First-principles data

We ran HSE06 on an Ag_Mg[0] center in MgAgZn₂Se₄ (I4̄2m) (vs. pure elements, 32 atoms/cell) (remark: doubtful: it includes the strain energy of another functional's geometry) and found that its formation energy is 2.81 eV.
When the (101) Pt₄NiAu surface (P4/mmm) (thickness t = 10.7 Å) is calculated with r2SCAN, the surface energy is 1.73 J/m2.
We ran BEEF-vdW on a (001)-oriented film of ScNbGe (~7 Å thick, indexed on the ordered crystal's axes, outermost Sc replaced by Sb) and found that its work function is 3.96 eV.
We ran PBEsol on the (110) tetragonal rutile vanadium dioxide surface (thickness t = 6.4 Å) and found that its work function is 5.25 eV. In experiments on VO2 (P21/c), the work function is 4.81 eV.
When the (010) ordered Cd₀.₂Zn₀.₈S₀.₆Te₀.₄ surface (Imm2) (thickness t = 6.1 Å) is calculated with r²SCAN+D3(BJ), the ionization energy is 4.99 eV.
When the (110) surface of Ta5Mn4Fe (P4/mmm) (4.3 Å film) is calculated with HSE06 (remark: doubtful), the work function is 4.54 eV.
We ran r²SCAN+rVV10 on the (100) surface of Ti5Si (Cmmm) (3.9 Å film) and found that its work function is 3.82 eV.
When ordered BaPt₂As₀.₅P₀.₅ (F222) is calculated with r2SCAN, the density is 8.938 g/cm³, the mean distance to the nearest neighbour is 2.609 Å, the mean distance from P to its 4 nearest neighbours is 2.276 Å and the mean distance from As to its 4 nearest neighbours is 2.441 Å.
When Zr₇NbNi (Fmm2) is calculated with HSE06 (remark: doubtful: the cell and its end members may not have kept one structure), the energy of mixing from Zr8Ni and Nb8Ni in the I4/mmm structure is 51.78 meV/atom.
When a Ca_K center (3-fold site) in K₇NbAs₄ (Pmn2₁) (1 out of 14) is calculated with r2SCAN, the net spin moment of the cell is 1 μB and the largest spin moment on one atom is 0.198 μB.
When a Se_S center (next to 2 Ag and 2 As) in Ag₂AsS₃ (Cm) (1 out of 15) is calculated with vdW-DF-cx (remark: doubtful: it includes the strain energy of another functional's geometry), the substitution energy is 0.38 eV.
When a sheet of In2Ga6Se7S (Cm) (1 layer) is calculated with rVV10 (remark: doubtful), the electron affinity is 4.45 eV.